DFT results

* tetragonal Ir8Cu (space group I4/mmm, tetragonal), (100) surface, t_film = 8.1 Å: HSE06 density of electronic states g(E) within roughly 0.2 eV on either side of the Fermi level 0.847 states/eV per atom
* orthorhombic Rh3Ga (space group Pmmn, orthorhombic), (100) surface, t_film = 8.7 Å: PBEsol density of electronic states g(E) within roughly 0.2 eV on either side of the Fermi level 1.160 states/eV per atom
* tetragonal Mg5LaY2 (space group I4/mmm, tetragonal), (100) surface, t_film = 13.2 Å: HSE06 density of electronic states g(E) within roughly 0.2 eV on either side of the Fermi level 0.791 states/eV per atom
* orthorhombic Hf4O (space group Fdd2, orthorhombic), (110) surface, t_film = 14.9 Å: PBEsol density of electronic states g(E) within roughly 0.2 eV on either side of the Fermi level 0.780 states/eV per atom
* TaNb4Mn5 (space group P4/mmm), (101) surface, 8.9 Å film: HSE06 density of electronic states g(E) within roughly 0.2 eV on either side of the Fermi level 0.382 states/eV per atom
* trigonal PtCuAl3 (space group P3m1, trigonal), (11-20) surface, t_film = 8.4 Å: r2SCAN density of electronic states g(E) within roughly 0.2 eV on either side of the Fermi level 0.263 states/eV per atom
* Ti4GaC2As (space group P-6m2), (11-20) surface, 7.7 Å film: GAM density of electronic states g(E) within roughly 0.2 eV on either side of the Fermi level 0.603 states/eV per atom
* β-Mn-type Mo3Al2C, (001) surface, t_film = 6.8 Å: r2SCAN+SOC density of electronic states g(E) within roughly 0.2 eV on either side of the Fermi level 0.630 states/eV per atom
* tetragonal FeGe2 (space group I4/mcm, tetragonal), (100) surface, t_film = 11.6 Å: PBEsol density of electronic states g(E) within roughly 0.2 eV on either side of the Fermi level 0.593 states/eV per atom, spin polarisation of the electronic states near the Fermi level -10.12 %, highest spin magnetic moment among all atomic sites 1.250 μB
* MoFe4 (space group I4/m): r2SCAN+rVV10 (remark: doubtful) density of electronic states g(E) within roughly 0.2 eV on either side of the Fermi level 0.528 states/eV per atom, spin polarisation of the electronic states near the Fermi level 8.17 %, highest spin magnetic moment among all atomic sites 2.575 μB
* orthorhombic V5Ru6Si (space group Cmmm, orthorhombic), (010) surface, t_film = 6.3 Å: r2SCAN density of electronic states g(E) within roughly 0.2 eV on either side of the Fermi level 0.899 states/eV per atom
* monoclinic Ta3Mo (space group P2_1/m, monoclinic), (010) surface, t_film = 9.2 Å: r2SCAN+SOC density of electronic states g(E) within roughly 0.2 eV on either side of the Fermi level 0.915 states/eV per atom
* tetragonal Fe3Co2 (space group P4/mmm, tetragonal), (110) surface, t_film = 7.9 Å: PBEsol density of electronic states g(E) within roughly 0.2 eV on either side of the Fermi level 0.733 states/eV per atom, spin polarisation of the electronic states near the Fermi level -54.05 %, highest spin magnetic moment among all atomic sites 2.869 μB
* tetragonal YRh4Ge2 (space group P4_2/mnm, tetragonal), (001) surface, t_film = 3.8 Å: HSE06 density of electronic states g(E) within roughly 0.2 eV on either side of the Fermi level 0.417 states/eV per atom
* rhombohedral CoNi2Cu (space group R-3m, rhombohedral), (11-20) surface, t_film = 4.9 Å: PBEsol+SOC density of electronic states g(E) within roughly 0.2 eV on either side of the Fermi level 1.193 states/eV per atom, highest spin magnetic moment among all atomic sites 1.907 μB, maximum absolute local orbital moment 0.084 μB
* monoclinic LaRhGe (space group C2/m, monoclinic): r2SCAN+SOC density of electronic states g(E) within roughly 0.2 eV on either side of the Fermi level 0.448 states/eV per atom
* tetragonal Ti3Mo2Co (space group P4/mmm, tetragonal): optB88-vdW density of electronic states g(E) within roughly 0.2 eV on either side of the Fermi level 1.148 states/eV per atom, spin polarisation of the electronic states near the Fermi level -1.13 %, highest spin magnetic moment among all atomic sites 0.306 μB
* orthorhombic HfGe (space group Cmcm, orthorhombic): LDA density of electronic states g(E) within roughly 0.2 eV on either side of the Fermi level 0.343 states/eV per atom, avg. Fermi velocity vF 4.496 10⁵ m/s
* Ti5TaCo6, slab cut parallel to the (010) plane, thickness ≈ 12 Å, indexed as {110} in the underlying cubic cell: MS-B86bl (remark: doubtful) density of electronic states g(E) within roughly 0.2 eV on either side of the Fermi level 0.686 states/eV per atom, spin polarisation of the electronic states near the Fermi level 46.48 %, highest spin magnetic moment among all atomic sites 1.231 μB
* Au5Ag6Ga (space group Immm), (001) surface, 17.9 Å film: HSE06 density of electronic states g(E) within roughly 0.2 eV on either side of the Fermi level 0.221 states/eV per atom
* YSc4 (space group I4/m), (110) surface, 15.5 Å film: HSE06 density of electronic states g(E) within roughly 0.2 eV on either side of the Fermi level 1.340 states/eV per atom
* Sc2InN, (10-10) film, about 14 Å thick (on the ordered crystal's own axes): r2SCAN density of electronic states g(E) within roughly 0.2 eV on either side of the Fermi level 0.629 states/eV per atom
* tetragonal HfCoPt2 (space group I4/mmm, tetragonal), (100) surface, t_film = 3.9 Å: PBEsol density of electronic states g(E) within roughly 0.2 eV on either side of the Fermi level 0.896 states/eV per atom, spin polarisation of the electronic states near the Fermi level -30.65 %, highest spin magnetic moment among all atomic sites 1.383 μB
* RuNi (space group P3m1), (11-20) surface, 5.2 Å film: PBEsol density of electronic states g(E) within roughly 0.2 eV on either side of the Fermi level 1.704 states/eV per atom, spin polarisation of the electronic states near the Fermi level -11.56 %, highest spin magnetic moment among all atomic sites 0.636 μB